First-principles data

| Compound | Symmetry | Case | Method | Remark | Result |
|---|---|---|---|---|---|
| Al-terminated θ-CuAl2(001) with subsurface interstitial C | - | 1.4 carbon atoms per nm², in the most stable of the sites lying 2.15 to 4.3 Å under the surface | rev-vdW-DF2 | - | vibrational frequency of C in the fixed host (lowest of three modes) 355 cm⁻¹; vibrational frequency of C in the fixed host (middle of three modes) 463 cm⁻¹; vibrational frequency of C in the fixed host (highest of three modes) 642 cm⁻¹ |
| one absorbed water molecule (undissociated or split into a hydroxyl pair) in amorphous InGaZnO4 prepared at a cooling rate of 3 K/ps | - | at a site beside a void where it rests at charge 0 as two hydroxyls, with O bonded to Zn at 2.17 Å, In at 2.21 Å, Ga at 2.31 Å, and O bonded to Ga at 1.99 Å, In at 2.15 Å, Fermi level at the conduction band minimum, against water vapour | DFT (r2SCAN) | a learned potential made the glass; not checked against measurements, and a related check on crystals missed; without dispersion; one site in one model | formation energy (charge 0) -1.15 eV |
| cubic MgO | Fm-3m, cubic | under (111)[11-2] shear, all other stress components relaxed | DFT-PBEsol | not checked against measurements; in r2SCAN an instability sets in before the peak | engineering shear strain at the peak stress 42 % |
| gas-phase reaction Si3Cl8⁻ → SiCl3SiCl2SiCl2 + Cl⁻ | - | parent molecule: octachlorotrisilane | ωB97M-V//ωB97X-D3(BJ) | not checked against measurements | dissociation energy at 0 K 2.60 eV |
| conversion of adsorbed MoF5 and adsorbed SiCl3 into adsorbed MoF4 and adsorbed SiCl3F on Si-terminated Mo3Si(110) | - | - | RPBE//rev-vdW-DF2 | this method puts whole depositions too far uphill; a bond is so stretched that an adsorbate may be little more than its pieces | reaction energy (each species adsorbed separately) -0.34 eV |
| amorphous 2:1:1 indium-gallium-zinc oxide | - | In atom (with a share of the trapped electrons; neighbours O at 2.11, 2.11, 2.35 and 2.43 Å; nearest metal Ga at 2.74 Å; 2.82 Å from the defect) at interstitial H (charge -1; as a hydroxyl; nearest metals In at 2.5 Å, In at 2.7 Å, Zn at 2.7 Å, In at 2.8 Å and Ga at 3.0 Å) | DFT (r2SCAN) | a learned potential made the glass; metals trap two of the electrons, and in HSE06 such forms are almost never as stable as charge +1; includes a lasting rearrangement of the glass | gain of s electrons in the atom's sphere (relative to the same atom without the defect) 0.12 |
| loss of one H atom from adsorbed CH2N to the Ni(111) surface, leaving HCN* and H* | - | - | harmonic transition-state theory on rev-vdW-DF2 | this method missed its lab check on barriers | log10 of the forward rate constant in s⁻¹ (200 °C) 5.6; log10 of the forward rate constant in s⁻¹ (300 °C) 7.0; log10 of the forward rate constant in s⁻¹ (400 °C) 7.9; log10 of the backward rate constant in s⁻¹ (300 °C, per site at unit coverages) 4.7 |
| reaction Cu(hfac)(cod)* + H* → Cu(cod)* + Hhfac* on Cu(111) | - | Hhfac: hexafluoroacetylacetone (enol), cod: 1,5-cyclooctadiene, hfac: hexafluoroacetylacetonate | harmonic transition-state theory on RPBE//rev-vdW-DF2 | DFT didn't follow the whole path | log10 of the forward rate constant in s⁻¹ (200 °C, per site at unit coverages) 4.6; log10 of the forward rate constant in s⁻¹ (300 °C, per site at unit coverages) 6.3; log10 of the forward rate constant in s⁻¹ (400 °C, per site at unit coverages) 7.5 |
| diamond cubic Si | Fd-3m, cubic | pair made of C at a substitutional site and a lattice vacancy, total magnetic moment 1 μB for q = -1 and 0 μB for q = -2 | HISS + one-dimensional multiphonon theory with HSE06 coupling | the spin is unsure; such values missed their lab check badly, and real capture can be far faster | direct multiphonon capture cross-section at 300 K (electron capture at charge -1) 2.3e-17 cm² |
| gas-phase dissociative electron attachment e⁻ + SnH2Et → SnH2 + C2H5⁻ | - | - | B2GP-PLYP-D3(BJ)//ωB97X-D3(BJ) | not checked against measurements | thermochemical threshold energy at 0 K 1.86 eV |
| α-quartz SiO2 | P3221, trigonal | pair made of a substitutional C impurity at the Si site and a H interstitial, energetically preferred configuration in each charge state | hybrid DFT (HSE06) | not checked against measurements | change in formation energy at a hydrostatic volume change of -1.5% (charge -1, Fermi level at the valence band top) -8 meV; change in formation energy at a hydrostatic volume change of +1.5% (charge -1, Fermi level at the valence band top) 8 meV; change in formation energy at -2% biaxial strain in the (001) plane (charge -1, Fermi level at the valence band top) -55 meV; change in formation energy at +2% biaxial strain in the (001) plane (charge -1, Fermi level at the valence band top) 34 meV; change in formation energy at -1% strain under uniaxial stress along [100] in the most favourable orientation (charge -1, Fermi level at the valence band top) -42 meV; change in formation energy at +1% strain under uniaxial stress along [100] in the most favourable orientation (charge -1, Fermi level at the valence band top) -34 meV |
| bare Ru(0001) | - | surface Ru atom (bonded to 9 Ru, and to Si of the adsorbate; level with the adsorbate-free surface's top heavy atom) beside the adsorbed product of the step SiMe3(NMe2) → SiMe3* + NMe2*, coverage 0.99 per nm² | PBEsol ΔSCF on r²SCAN+rVV10 geometries | its lab check passed, but had no case like this; the product may have lower forms | core-level Ru 3d5/2 binding energy (from the Fermi level, calibrated to one measured line) 279.56 eV; core-level Ru 3d5/2 binding-energy shift (relative to the substrate's own line) -0.43 eV |